[r2SCAN+rVV10] ordered Mg₀.₅Cd₀.₅Te₀.₅Se₀.₅ (R3m, no. 160): shear elastic modulus = 15 GPa, E = 40 GPa
[DFT-r2SCAN] TbIrGa3 (Pnma), (011) surface: surface energy σ = 1.34 J/m2
[DFT-r2SCAN] Fe3Sn7 (Im-3m), (100) surface (remark: on (100), C next to Fe, O to Sn): activation barrier E_a for CO₂(ads) dissociation calculated with the r2SCAN functional = 0.69 eV, r2SCAN E_act for surface dissociation of CO₂ (gas-phase initial state) = 0.594 eV, DFT-r2SCAN transition-state energy for bond cleavage in CO₂ = 0.59 eV
[optB88-vdW] SnTe₂ (P3̄m1, no. 164): ΔH_f = -0.13 eV atom⁻¹
[r2SCAN+rVV10] cotunnite (PbCl2) (Pnma): shear elastic modulus = 13 GPa, E = 34 GPa [observed: shear modulus 10.24 GPa (orthorhombic, single crystal, 298 K, isotropic Hill average from single-crystal elastic constants, Brillouin scattering)]
[DFT-r2SCAN] CaAl₄ (I4/mmm, no. 139), (101) surface: vacuum work function = 3.25 eV
[DFT-r2SCAN] Lu₂FeAl₃ (R3̄m, no. 166): calculated band gap = 0.00 eV
[DFT-r2SCAN] Sc₂CuSi (P2₁/m, no. 11): bulk modulus K = 96 GPa
[DFT-r2SCAN] Zn₃GaO₄ (I4̄2m, no. 121): ΔH_f = -1.56 eV atom⁻¹
[the study of doping limits (r2SCAN, against HSE06's band edges)] SrCaLaBiO6 (Pc): n-type dopability limit below the conduction-band minimum (CBM) = 1.40 eV, E_pin(p-type) − E_VBM = 1.87 eV
[r2SCAN+rVV10] RaTaSe3 (P63/mmc): cell volume per atom = 27.0 Å^3/atom
[r2SCAN+U] orthorhombic Y₂Mo₃O₁₂ (Pbcn, no. 60): bulk modulus K = 32 GPa
[TDDFT on the F centre (PBE0, in an embedded cluster)] K2NiF4-type Rb₂MgF₄: TDDFT mean energy of the F-centre absorption band = 3.45 eV, TDDFT transition energy of the lowest F-center sub-band = 3.39 eV, TD-DFT splitting of the F-centre absorption band = 0.17 eV
[DFT-r2SCAN] CuIn5Te8 (C2): crystal density = 5.63 g/cm³, energy relative to competing phases = -7 meV atom⁻¹, crystal binding energy relative to isolated atoms = 2.87 eV atom⁻¹
[r2SCAN+U] MgVO₃ (Cmcm, no. 63), neutral vacant vanadium site (Va_V), under vanadium-rich conditions: formation energy = 6.70 eV
[r2SCAN+rVV10] Tl₂Hg₃Te₄ (C2/c, no. 15), (111) surface: surface energy σ = 0.32 J/m2